At the r²SCAN+rVV10//rev-vdW-DF2 level, the (1 1 1) Ni2Si surface (Pnma) (outer planes as cut: Ni/Ni/Ni/Ni at depths of 0.0/0.2/0.3/0.4 Å, axes: 5.0 × 3.7 × 7.0 Å) (remark: not checked against measurements) shows a γ_surf (at mid-range chemical potentials) of 3.0 J m-2.
At the PBEsol on r²SCAN+rVV10 geometries level, a free-standing (110) slab of polar orthorhombic (Pca21) HfO2 with 8 cation layers (polar axis [001], NH occupying surface O sites at a coverage of 3 per 36 Å² on each face) (remark: not checked against measurements) shows a γ_surf (mean of both faces, relative to the crystal and free NH3 and H2O at 0 K) of 3.0 J m-2, an energy with respect to the bulk monoclinic (P21/c) phase and isolated NH3 and H2O molecules at 0 K of 907.9 meV per cation, a polymorph energy of the bulk from which the slab was cut, measured from the monoclinic (P21/c) bulk of 60.0 meV per cation and a reaction energy relative to the bare film per O replaced by NH, with NH3 consumed and H2O released (negative if favorable) of 0.984 eV.
According to LDA on r²SCAN+rVV10 geometries, a free-standing (101) slab of monoclinic (P21/c) Hf0.5Zr0.5O2 with 8 cation layers (layered order with Hf and Zr each on every other plane, no surface passivation) (remark: not checked against measurements) has a γ_surf (mean of both faces) of 1.9 J m-2, an energy difference E − Em (m: bulk monoclinic P21/c phase) of 615.7 meV per cation and an abs. face-to-face vacuum-level offset of 0.01 eV.
According to r²SCAN+rVV10//rev-vdW-DF2, the (0 1 1) TiSi surface (Pnma) (outer planes as cut: Ti2/Si2/Si2/Ti2 at depths of 0.0/0.8/1.4/2.2 Å, axes: 6.5 × 3.6 × 5.0 Å) (remark: not checked against measurements) has a γ_surf of 2.4 J m-2.
According to r²SCAN on r²SCAN+rVV10 geometries, a free-standing slab model of the anatase (I41/amd) TiO2 (110) surface containing 4 cation layers (without adsorbed species) (remark: not checked against measurements) has a γ_surf (mean of both faces) of 1.2 J m-2 and an abs. face-to-face vacuum-level offset of 0.00 eV.
According to optB88-vdW//rev-vdW-DF2, the (1 0 1) Rh2Si surface (Pnma) (outer planes as cut: Si/Rh/Rh/Rh at depths of 0.0/0.2/0.5/0.7 Å, number 1 by rising energy of 2 such terminations, which differ deeper down, axes: 5.5 × 3.9 × 7.4 Å) (remark: not checked against measurements) has a γ_surf (at mid-range chemical potentials) of 2.0 J m-2.
At the r²SCAN on r²SCAN+rVV10 geometries level, a free-standing (110) slab of monoclinic (P21/c) ZrO2 with 8 cation layers (O adatoms bound as peroxide, 3 per 39 Å² on each surface) (remark: not checked against measurements) shows a γ_surf (mean of both faces, relative to the crystal and free O2 at 0 K) of 2.2 J m-2, an E_rel w.r.t. monoclinic P21/c bulk and O2(g) at 0 K of 649.7 meV per cation, a chemisorption energy per O from O2 as a peroxo species on the bare film (negative when favoured) of 0.536 eV and an abs. face-to-face vacuum-level offset of 0.00 eV.
At the rev-vdW-DF2 level, the (2 1 1) PtAl2 surface (Fm-3m) (remark: not checked against measurements; the surface reconstructs far from this termination) shows a γ_surf of 1.5 J m-2.